Computed values

We ran DFT (r2SCAN) on ordered Mg0.5Zn0.5Se (space group #160) and found that its average electron effective mass is 0.16 m₀.

When intermetallic CoZn2 (space group #164) is calculated with hybrid DFT (HSE06), the magnetization M is 0.64 μB per atom.

When intermetallic BaZn2AlSn (space group #42) is calculated with DFT (r2SCAN) (remark: doubtful: the k-mesh, or the interpolation on it, may be too coarse), the unit-cell edge length a is 6.552 angstrom and the cell length b is 6.589 angstrom.

We ran DFT (r2SCAN) on intermetallic Nb6TiPt (space group #200) and found that its theoretical density is 9.429 g/cc, its ⟨d_NN⟩ is 2.669 angstrom, its unit-cell edge length a is 5.204 angstrom and its mean Ti-site bond distance (CN = 12) is 2.912 angstrom.